{"formula": "Rb2PmBiS4", "sg": "P2/m", "xc": "HSE06", "remark": "4f levels left out", "theoretical min. direct gap [eV]": 2.92}
{"formula": "FrBiCdCl6", "sg": "P312", "xc": "r²SCAN+rVV10", "theoretical min. direct gap [eV]": 4.53, "theoretical SOC-corrected band gap [eV]": 3.33, "theoretical lowest direct bandgap including spin-orbit interaction [eV]": 3.36}